Computed values

PET-MAD-S 1.6 (machine-learned potential) gives Ba2Sc2Au2TeSe5 in Pm a shear modulus (Hill average) of 24.83 GPa, a Young's modulus (Hill average) of 63.34 GPa, a highest zone-centre vibration of the computed cell of 252.2 cm⁻¹, a Poisson's ratio (Hill average) of 0.275, a longitudinal speed of sound in a polycrystal of 3.506 km/s and a transverse speed of sound in a polycrystal of 1.952 km/s.
HSE06 gives Hf-site Ta (9-fold site) in Hf3CuGa3 in C2/m (8.33% Ta-doped) a density of states within about 0.4 eV of the Fermi level of 0.418 states/eV per atom.